Simulation summary

compound; space group; expt.; theory; result
silver vanadium sulfide AgVS₂; P6₃/mmc, #194; -; r2SCAN; formation energy from the elements -0.8 eV/atom
barium strontium oxide Ba₃Sr₄O₇; Immm, #71; -; Boltzmann equation in r2SCAN; "wave-like tunneling fraction of the lattice thermal conductivity at room temperature from the Boltzmann transport equation with r2SCAN 20.84 %; lattice thermal conductivity anisotropy ratio κ_max/κ_min at room temperature (BTE, r2SCAN) 1.29; lattice contribution to the thermal conductivity along the least conducting axis at room temperature, calculated by solving the BTE with the r²SCAN functional 1.96 W m⁻¹ K⁻¹; mean relative phonon linewidth at room temperature (BTE, r2SCAN) 7.29 %; directionally averaged lattice contribution to the thermal conductivity at room temperature (DFT, r2SCAN) 2.21 W m⁻¹ K⁻¹"
titanium tin oxide TiSnO₄; Cmm2, #35; -; PBEsol; theoretical VBM–CBM gap 1.9 eV
calcium tellurite (CaTeO₃); P2₁, #4; CaTeO3 (phase not stated): formation enthalpy = -1123 kJ/mol; r2SCAN+rVV10; formation energy from the elements -2.2 eV/atom
Sr₄N₂Cl₅; Immm, #71; -; vdW-DF3-opt2; formation energy from the elements -2.1 eV/atom
scandium rhodium boride Sc₅Rh₁₅B; P4/mmm, #123; -; r2SCAN; net magnetization 0.0 μB/atom
Pb3MoO6; C2/c; -; AMSET (on r2SCAN's bands); "electron mobility (μ_e) in the PD 6.1 cm²/Vs; μ_p in the photodiode 1.9 cm²/Vs"
Y5AuTe4; I4/m; -; Boltzmann equation in r2SCAN; "wave-like tunneling fraction of the lattice thermal conductivity at room temperature from the Boltzmann transport equation with r2SCAN 3.17 %; mean relative phonon linewidth at room temperature (BTE, r2SCAN) 0.99 %"